Calculated properties

Formula	Space group	System	Method	Remark	Surface energy [J/m²]
tetragonal Sn2In4Au3(100) surface	I-4m2, tetragonal	7.0 Å film	HSEsol	doubtful: it includes the strain energy of another functional's geometry	0.75
cubic SnIrMnTi(110) surface	F-43m, cubic	8.7 Å film	r2SCAN+rVV10	doubtful: it includes the strain energy of another functional's geometry	1.34
rhombohedral rubidium calcium trichloride(11-20) surface	R3c, rhombohedral	7.5 Å film	PET-OMat-S+D3(BJ) (machine-learned potential)	-	0.34
rhombohedral ZrLa2CaO6(10-10) surface	R-3, rhombohedral	3.4 Å film	HISS+SOC	doubtful: it includes the strain energy of another functional's geometry	0.94
rhombohedral Cu5AgCo(11-20) surface	R3m, rhombohedral	6.5 Å film	DFT-r2SCAN	-	1.54
rhombohedral Pb5Se2Te3(11-20) surface	R-3m, rhombohedral	8.9 Å film	DFT-r2SCAN	-	0.27
tetragonal Al3IrLa(100) surface	I4mm, tetragonal	10.7 Å film	MACE-MPA-0 (machine-learned potential)	-	1.21
Sc2AgGa2	P4/mbm	(100) surface, 10.1 Å film	vdW-DF3-opt2	doubtful: it includes the strain energy of another functional's geometry	1.65